{"formula": "neodymium sulfate hydroxide", "sg": "P21/c", "case": "O_i defect", "xc": "DD-RSH-CAM", "remark": "4f levels left out", "charge-state transition level (2+/+) referenced to the VBM [eV]": 2.44, "charge-state transition level (2+/+) under the CBM [eV]": 7.17, "charge-state transition level (+/0) referenced to the VBM [eV]": 3.58, "charge-state transition level (+/0) under the CBM [eV]": 6.03, "charge-state transition level (0/2-) referenced to the VBM [eV]": 4.92, "charge-state transition level (0/2-) under the CBM [eV]": 4.69}
{"formula": "TiSn2Se6", "sg": "C2/m", "xc": "DFT-HSE06", "theoretical Eg (1L) [eV]": 0.69}
{"formula": "FeCo3Ga2", "sg": "P4/mmm", "case": "(001) face, terminated by a half layer of Co over Ga, Co and Fe", "xc": "DFT-r2SCAN", "shift of the outer Co atoms toward the vacuum, relative to the slab midplane [Å]": -0.22}
{"formula": "AlN", "case": "Hf migration by the vacancy mechanism, wurtzite, on Al's site, paired with a vacancy of Al, charge -2", "xc": "DFT-r2SCAN", "remark": "this method missed its lab check", "migration energy for three-dimensional diffusion [eV]": 2.92}